crystal; symmetry; system; functional; remark; result
one Si atom on free-standing graphene with a divacancy; -; at the transition state for passing through; r2SCAN+rVV10; -; "highest harmonic wavenumber of the guest with the sheet frozen 388 cm⁻¹; wavenumber of the guest's 2nd highest vibration in the harmonic approximation (sheet immobilised) 284 cm⁻¹; harmonic wavenumber of the guest with the sheet held still (3rd highest mode, negative if imaginary) -119 cm-1"
neutral Si atom interacting with a neutral V atom in vacuum; -; lowest-energy state found, with respect to the isolated atoms; scalar-relativistic LDA; not checked against measurements; "interaction energy ΔE_int at 1 Å 62.70 eV; interaction energy ΔE_int at 1.1 Å 37.73 eV; interaction energy ΔE_int at 1.2 Å 22.81 eV; interaction energy ΔE_int at 1.3 Å 13.72 eV; interaction energy ΔE_int at 1.4 Å 7.918 eV; interaction energy ΔE_int at 1.5 Å 3.836 eV"
Si(111):H (1 H per top Si); -; etch step (*Si)3Si• + COF2(g) → (*Si)3SiF + COF(g) (the dangling bond taking F from COF2), cell area 1.15 nm²; r2SCAN+rVV10; -; "Si-F distance at the transition state (a bond that the reaction forms) 2.10 Å; fluorine–carbon separation in the transition state for the bond that breaks 1.53 Å; lower bound on the imaginary frequency of the transition state 640 cm⁻¹"
monoclinic HfO2; P21/c; Si on Hf's site next to a vacancy of O, in its lowest form at each charge; DD-r2SCAN; not checked against measurements; "Ω_rel for q = -1 with EF at the valence-band maximum 4.9 Å3; V_rel (q = -1, EF = CBM) 3.6 Å3"
gaseous InCl2(PH3); -; name: dichloro(phosphine)indium; ωB97X-D3(BJ); -; "zero-point energy 0.782 eV; lowest normal-mode frequency (harmonic) 40 cm⁻¹; highest vibrational frequency in the harmonic approximation 2537 cm⁻¹"
gas-phase dissociative ionization e⁻ + GaMe2(GeH3) → GaMe2 + GeH3⁺ + 2 e⁻; -; -; ωB97M-V//ωB97X-D3(BJ); not checked against measurements; minimum energy thermochemically required for the reaction at 0 K 10.74 eV
AlHMe2 adsorbed on hydroxylated anatase TiO2(001), with 4.7 terminal OH per nm²; -; coverage 0.78 per nm², reacted: split into AlCH3 (on O) and CH4 (unbound), 1 Al-H and 1 Al-C bonds opened and 1 C-H bond formed; RPBE-D3//r2SCAN+rVV10; "not checked against measurements; electrons probably enter the slab's conduction band, so it's sensitive to the cell and method; the real surface's reconstruction is left out; counts from the monomer, though the vapour can be largely dimers; other products may be lower"; reactive chemisorption energy, gas-phase reference (negative = exothermic) -2.57 eV
amorphous InGaZnO_x (In/Ga/Zn molar ratio 5/1/6); -; O atom (bonded to 2 In and 1 Zn at 1.95 to 2.09 Å), sample 4, generated by quenching, no defect introduced; r2SCAN with semicore states; "such values missed their lab check; a learned potential made the glass"; nuclear quadrupole coupling constant C_Q of ¹⁷O 4.40 MHz
gas-phase dissociative electron attachment e⁻ + GeH3Ph → GeH2Ph⁻ + H; -; -; CCSD(T)//ωB97X-D3(BJ); not checked against measurements; minimum energy thermochemically required for the reaction at 0 K 1.78 eV
dication [Mg(NH₃)(H₂O)₅]²⁺ in water; -; oct., spin mult. 1; ωB97M-V/SMD//B3LYP-D4 with no outer waters; -; "Mg-NH3 bond order (Wiberg) 0.12; Mg–O(H2O) WBI 0.09"
cubic Al₃Sc; Pm3̄m, cubic; substitutional Nb solute on the Sc site at a coherent (111) twin boundary, reflection twin, referenced to its site in the bulk; r2SCAN (VASP); "not checked against measurements; the reference site may not be converged"; "site energy at 0.0 Å from the fault center with 12 Al neighbors 0.114 eV; site energy at 2.3 Å from the fault center with 12 Al neighbors 0.007 eV; site energy at 4.7 Å from the fault center with 12 Al neighbors 0.054 eV"
amorphous Ga-Zn oxide (Ga:Zn = 2:1); -; "Ga atom (neighbours O at 1.83, 1.84 and 1.91 Å; H at 1.55 Å; nearest metal Zn at 3.05 Å; 1.55 Å from the defect) at an O vacancy holding two H (charge 0; as two H on metals; the missing O was bonded to 3 Ga; nearest metals Ga at 1.9 Å, Ga at 2.0 Å, Ga at 2.4 Å, Ga at 3.3 Å and Ga at 3.4 Å)"; LAK ΔSCF on r2SCAN geometries; "not checked against measurements; a learned potential made the glass"; Ga 2p core-level shift (CLS) from the mean Ga binding energy in the pristine film 0.07 eV
Li-Sc co-doped wurtzite ZnO with 8.33% Li and 8.33% Sc on the cation sites; -; fully relaxed, single Zn₄₀Li₄Sc₄O₄₈ SQS, single domain; r2SCAN+rVV10; this method missed its lab check; "d33 20.8 pm/V; d31 -9.0 pm/V; d15 -12.6 pm/V; d33,f piezo coefficient of a clamped thin film (c-axis direction) 9.07 pm/V"
monoclinic Al₇N₈Sc; Cm, monoclinic; Co incorporated on the Sc sublattice (Co_Sc), ordered alloy; HSE06 hybrid DFT; -; "minimum Co–N interatomic distance in charge state +2 1.78 Å; Co off-site displacement, q = +2 0.04 Å; minimum Co–N interatomic distance in charge state +1 1.88 Å; Co off-site displacement, q = +1 0.05 Å; minimum Co–N interatomic distance in charge state 0 1.92 Å; Co off-site displacement, q = 0 0.04 Å"
atomic Cl adsorbate/Ti₅Si₃(0001) (mixed Si/Ti termination); -; -; optB88-vdW//rev-vdW-DF2; "the same calculation in rev-vdW-DF2 missed its lab check; the program warned about an electronic state"; "E_ads (negative if bound) -5.05 eV; formation energy referenced to gas-phase HCl and H₂ -2.85 eV"
reaction cyclo[C(CH2CH3)(SiCl3)CHCHCHCH]* → (EtCp)* + SiCl3* on Ni/Si-terminated NiSi(010) (axes b < a < c); -; -; optB88-vdW//rev-vdW-DF2; "the same calculation in rev-vdW-DF2 missed its lab check; the barrier may be too low, as DFT didn't follow the whole path"; "reaction barrier measured from the adsorbed reactant 1.78 eV; transition-state energy relative to the gas-phase reactant -0.33 eV"